First-principles data

Br6 Cu1 K1 Te1 in C2, #5 | r²SCAN+rVV10 shifted to the HSE06 gap | n(589 nm, E ⊥ ab): 2.34 | real part of the refractive index for E ∥ b at 589 nm: 2.79 | refractive index along the a axis at 589 nm: 2.91
As2 Fr1 Nb1 O8 in C2/m, #12 | r²SCAN shifted to the HSE06 gap | real part of the refractive index for E ∥ b at 589 nm: 1.79 | refractive index for 589 nm light polarised at an angle of 23° to the a-axis: 1.81 | n(589 nm) at 28° from c: 1.82
Co1 Cr1 Cu1 O4 in P4122, #91 | r²SCAN+U shifted to the HSE06 gap | RI at 589 nm (polarization ⊥ c): 2.97 | c-axis refractive index at 589 nm: 3.05
B1 La1 Se3 in Pna21, #33 | r²SCAN shifted to the HSE06 gap | refractive index along the a axis at 589 nm: 2.72 | real part of the refractive index for E ∥ b at 589 nm: 2.86 | c-axis refractive index at 589 nm: 2.84
Na3NbO4 (trisodium niobate) in P2/c, #13 | r²SCAN shifted to the HSE06 gap | real part of the refractive index for E ∥ b at 589 nm: 1.88 | refractive index for 589 nm light polarised at an angle of 5° to the a-axis: 1.89 | n (λ = 589 nm, E nearly ⊥ ab): 1.93
C3 K1 Mn1 N3 in P21/c, #14 | r²SCAN shifted to the HSE06 gap | refractive index for 589 nm light polarised at an angle of 10° to the a-axis: 2.32 | real part of the refractive index for E ∥ b at 589 nm: 2.35 | n (λ = 589 nm, E nearly ⊥ ab): 2.63
La1 Nb1 Pt2 Sn2 in Pmn21, #31 | r²SCAN shifted to the HSE06 gap | refractive index along the a axis at 589 nm: 5.24 | real part of the refractive index for E ∥ b at 589 nm: 5.62 | c-axis refractive index at 589 nm: 5.39
Cr1 Li4 Mo1 O6 in C2, #5 | r²SCAN+U shifted to the HSE06 gap | n(589 nm) at 32° from c: 2.15 | refractive index for 589 nm light polarised at an angle of 13° to the a-axis: 2.48 | real part of the refractive index for E ∥ b at 589 nm: 2.51
Al1 Ba1 F1 O4 Sr2 in I4/mcm, #140 | r²SCAN shifted to the HSE06 gap | RI at 589 nm (polarization ⊥ c): 1.80 | c-axis refractive index at 589 nm: 1.79
Ca3P3N7 in P2/c | r²SCAN shifted to the HSE06 gap | n (λ = 589 nm, E nearly ⊥ ab): 2.07 | real part of the refractive index for E ∥ b at 589 nm: 2.07 | refractive index for 589 nm light polarised at an angle of 3° to the a-axis: 2.13
Ba1 O8 P2 Si1 in R-3m, #166 | r²SCAN shifted to the HSE06 gap | RI at 589 nm (polarization ⊥ c): 1.64 | c-axis refractive index at 589 nm: 1.62
Br2 Cu1 Fr1 in P42/m, #84 | r²SCAN+rVV10 shifted to the HSE06 gap | RI at 589 nm (polarization ⊥ c): 1.68 | c-axis refractive index at 589 nm: 1.69
Ca4 Sb2 Te1 in I-42d, #122 | r²SCAN+rVV10 shifted to the HSE06 gap | RI at 589 nm (polarization ⊥ c): 3.63 | c-axis refractive index at 589 nm: 3.70
Br2 H1 Sc1 in R3m, #160 | r²SCAN+rVV10 shifted to the HSE06 gap | RI at 589 nm (polarization ⊥ c): 2.41 | c-axis refractive index at 589 nm: 2.25
K2BaNpO5 in Immm | r²SCAN shifted to the HSE06 gap | refractive index along the a axis at 589 nm: 1.85 | real part of the refractive index for E ∥ b at 589 nm: 1.91 | c-axis refractive index at 589 nm: 1.85
C16H13N3O3 in R3, #146 | r²SCAN+rVV10 shifted to the HSE06 gap | RI at 589 nm (polarization ⊥ c): 1.84 | c-axis refractive index at 589 nm: 1.86
Na1 Rb1 Te5 in Cm, #8 | r²SCAN+rVV10 shifted to the HSE06 gap | refractive index for 589 nm light polarised at an angle of 38° to the a-axis: 2.69 | real part of the refractive index for E ∥ b at 589 nm: 4.60 | n(589 nm) at 13° from c: 5.21
Cu2 F6 Fe1 in P21/c, #14 | r²SCAN+U shifted to the HSE06 gap | n(589 nm) at 53° from c: 0.00 | real part of the refractive index for E ∥ b at 589 nm: 0.00 | refractive index for 589 nm light polarised at an angle of 20° to the a-axis: 1.13
Bi2 Cr1 Mn1 O6 in P1, #1 | r²SCAN+U shifted to the HSE06 gap | n (λ = 589 nm, E nearly ⊥ ab): 2.44 | refractive index for 589 nm light polarised at an angle of 13° to the a-axis: 2.73 | refractive index at 589 nm in a direction 15° from the b axis: 2.73
Mn1 O7 Y3 in C2221, #20 | r²SCAN+U shifted to the HSE06 gap | refractive index along the a axis at 589 nm: 2.56 | real part of the refractive index for E ∥ b at 589 nm: 3.01 | c-axis refractive index at 589 nm: 2.40
MgIn2(BO3)2 in P-1 | r²SCAN shifted to the HSE06 gap | n(589 nm) at 50° from c: 1.85 | refractive index at 589 nm in a direction 21° from the b axis: 1.94 | refractive index for 589 nm light polarised at an angle of 42° to the a-axis: 2.09
Fe2 Na3 S4 in Pnma, #62 | r²SCAN shifted to the HSE06 gap | refractive index along the a axis at 589 nm: 2.25 | real part of the refractive index for E ∥ b at 589 nm: 2.66 | c-axis refractive index at 589 nm: 2.23
NaBrO4·H2O in C2/c | r²SCAN shifted to the HSE06 gap | refractive index for 589 nm light polarised at an angle of 46° to the a-axis: 1.58 | real part of the refractive index for E ∥ b at 589 nm: 1.60 | n(589 nm) at 24° from c: 1.60
Al2 Bi3 Cs3 in P21/m, #11 | r²SCAN shifted to the HSE06 gap+SOC | refractive index at 589 nm normal to the bc plane: 3.40 | c-axis refractive index at 589 nm: 3.65 | real part of the refractive index for E ∥ b at 589 nm: 3.75
Be1 P4 Si2 Zn1 in I-4, #82 | r²SCAN shifted to the HSE06 gap | RI at 589 nm (polarization ⊥ c): 3.22 | c-axis refractive index at 589 nm: 3.25
Cl6 In1 K1 Pb2 in R3, #146 | r²SCAN+rVV10 shifted to the HSE06 gap | RI at 589 nm (polarization ⊥ c): 2.07 | c-axis refractive index at 589 nm: 2.08
HgCdS2 in P-4m2 | r²SCAN+rVV10 shifted to the HSE06 gap | RI at 589 nm (polarization ⊥ c): 2.69 | c-axis refractive index at 589 nm: 2.68
Be1 Na2 S4 Ti1 in I-4, #82 | r²SCAN shifted to the HSE06 gap | RI at 589 nm (polarization ⊥ c): 2.35 | c-axis refractive index at 589 nm: 2.30
KGaH4 (potassium tetrahydrogallate) in P42/nmc, #137 | r²SCAN shifted to the HSE06 gap | RI at 589 nm (polarization ⊥ c): 1.66 | c-axis refractive index at 589 nm: 1.65
F6 Pb1 Ra1 in R-3, #148 | r²SCAN shifted to the HSE06 gap | RI at 589 nm (polarization ⊥ c): 1.60 | c-axis refractive index at 589 nm: 1.65
Br6 K1 Pu1 Tl1 in P-31c, #163 | r²SCAN+rVV10 shifted to the HSE06 gap | RI at 589 nm (polarization ⊥ c): 2.01 | c-axis refractive index at 589 nm: 2.13
Br1 Te1 Y1 in Pmmn, #59 | r²SCAN+rVV10 shifted to the HSE06 gap | refractive index along the a axis at 589 nm: 2.59 | real part of the refractive index for E ∥ b at 589 nm: 2.89 | c-axis refractive index at 589 nm: 2.39